(112̄0)-oriented ZnPtBa surface (space group P6̄m2), d_slab = 17.5 Å
functional: HISS
theoretical band-gap energy: 0.00 eV

MoBaF₆, slab cut parallel to the (112̄0) plane, about 11 Å thick, orientation given in the ordered crystal's axes, with hydrogen in place of the outermost fluorine
functional: r2SCAN
theoretical band-gap energy: 0.25 eV

(101)-oriented V₂La₃N₆ surface (space group I4/mmm), d_slab = 3.8 Å
functional: HSE06
theoretical band-gap energy: 0.00 eV

(010)-oriented CdSbO₂Cl surface (space group P2₁/m), d_slab = 12.0 Å
functional: HISS+SOC
theoretical band-gap energy: 3.96 eV